{"compound": "melt-quenched amorphous InGaZnO4 (quench rate 270 K/ps)", "system": "Zn atom (bonded to 4 O; 3.80 Å from the defect) at an O vacancy holding one H (charge -1; as H on metal; the missing O was bonded to 2 In and 1 Ga; nearest metals Zn at 1.7 Å, In at 2.0 Å, In at 2.5 Å, Zn at 3.0 Å and Ga at 3.5 Å)", "method": "LAK on r²SCAN geometries", "remark": "such values missed their lab check; a learned potential made the glass; it may ionize in a larger cell; metals trap two of the electrons, and in HSE06 such forms are almost never as stable as charge +1", "⁶⁷Zn C_Q [MHz]": -13.1}